Simulation summary

CuInSeS (I212121) by r²SCAN with spin–orbit coupling (remark: The undoped crystal's own electrons and holes change the coefficient by 10 μV/K or more up to 10¹⁸ per cm³ at 300 K, up to 10¹⁹ at 600 K and up to 10²⁰ at 900 K, and the second set's often at heavier doping and lower temperature too. Those values, of which some even have their sign reversed, hang on the gap, and on giving electrons and holes the same relaxation time. r2SCAN usually makes a gap too narrow. HSE06 gives these bands a gap of 0.97 eV) → S_undoped(300 K) -260 μV K⁻¹, S_undoped(600 K) -128 μV K⁻¹, S_undoped(900 K) -94 μV K⁻¹